DFT results

With hybrid DFT (HSE06), we obtain for interstitial nitrogen (N_{i}) in gallium antimonide (GaSb) (μ_i = μ_i(pure element) for every species) (remark: an unsure finite-size correction; a lower state may be missing; not checked against measurements) a formation energy with Fermi level in mid gap of 2.95 eV, a most stable charge with Fermi level in mid gap of -1 e, a formation energy with Fermi level at valence band top (charge 0) of 3.03 eV and a formation energy with Fermi level at valence band top (charge -1) of 3.39 eV.
Calculations on the reaction O-H* + O-Co(C5H5)* → (O)2Co* + CpH (later ligand exchange; following O-H* + CoCp2 → O-Co(C5H5)* + CpH; the grafted Co is bonded to one O and two OH of the surface) on α-Al2O3(0001), hydroxylated, 15.3 bridging OH groups/nm² (surface supercell of 1.37 nm²) with HSE06-D3(BJ)//r2SCAN+rVV10 (remark: not checked against measurements; its electronic state is in doubt; the initial surface has a lower form; the reference surface isn't in its lowest form; the surface rearranged as it relaxed) yield a reaction energy (to the separated products) of 2.10 eV, a reaction energy (to the separated products, at the best site found) of 1.49 eV and a reaction energy (to the adsorbed products, before desorption) of 0.73 eV.
Calculations on a (100) superlattice of rutile TiO2 and ZrO2 (2 and 2 cation planes in turn, stress-free, space group Pc, the ideal rutile cell's axes) with r2SCAN+rVV10 (remark: not checked against measurements; undoped rutile TiO2 comes out much too soft) yield a mean polar displacement of Ti along a of 0.000 Å, a mean polar displacement of Ti along b of 0.008 Å and a mean polar displacement of Ti along c of 0.223 Å.
Calculations on e + MoSF4 → F + MoSF3+ + 2e (dissociative ionization, gas phase) with ωB97M-V//ωB97X-D3(BJ) (remark: not checked against measurements) yield a thermochemical threshold energy at 0 K of 12.95 eV.